DFT results

r2SCAN gives CrMnSb2 (P-3m1) a g(E_F) of 0.36 per eV per atom.
r2SCAN gives Ni14AlAs (P4/mmm) a g(E_F) of 1.19 per eV per atom.
r2SCAN+rVV10 predicts that Ca2AcSnN (P4/mmm) has a g(E_F) of 0.026 per eV per atom.
r2SCAN+rVV10 gives Zr2Te3 (C2/m) a g(E_F) of 0.49 per eV per atom.
r2SCAN gives YRuB2 (Pnma) a g(E_F) of 0.63 per eV per atom.
r2SCAN+rVV10 gives TaSeBr (C2/m) a g(E_F) of 0.30 per eV per atom.
r2SCAN predicts that MgZrAgSn (Pmmm) has a g(E_F) of 0.37 per eV per atom.
r2SCAN gives LaRuPd2Al4 (R-3m) a g(E_F) of 0.45 per eV per atom.
r2SCAN gives Al3B28 (P1) a g(E_F) of 0.036 per eV per atom.
r2SCAN predicts that Zr2CN (C2/c) has a g(E_F) of 0.22 per eV per atom.
r2SCAN gives SrCuMnS3 (P2_1/m) a g(E_F) of 0.33 per eV per atom.
r2SCAN predicts that SrIrInSn (R3m) has a g(E_F) of 0.46 per eV per atom.
r2SCAN gives Zr2Ti4C3Sb3 (C2/c) a g(E_F) of 0.58 per eV per atom.
r2SCAN gives Ag6In5Ga (Immm) a g(E_F) of 0.29 per eV per atom.
r2SCAN predicts that Nb6Mo5Fe (Immm) has a g(E_F) of 0.58 per eV per atom.
r2SCAN predicts that CaNi4Ga8 (I4/mmm) has a g(E_F) of 0.31 per eV per atom.
r2SCAN gives Sc2SnAs (Cmcm) a g(E_F) of 0.37 per eV per atom.
r2SCAN gives Au2ZnIn (Pmmn) a g(E_F) of 0.32 per eV per atom.
r2SCAN predicts that Y4MgPd5 (P4/mmm) has a g(E_F) of 0.46 per eV per atom.
r2SCAN predicts that TiVCrFe (P4mm) has a g(E_F) of 0.68 per eV per atom.
r2SCAN predicts that Ta3Nb (P4/mmm) has a g(E_F) of 1.31 per eV per atom.
r2SCAN predicts that ScMgFe4 (F-43m) has a g(E_F) of 0.66 per eV per atom.
r2SCAN gives GdScGeH (I4/mmm) a g(E_F) of 0.31 per eV per atom.
r2SCAN gives Y4Sn2Ge (C2/m) a g(E_F) of 0.48 per eV per atom.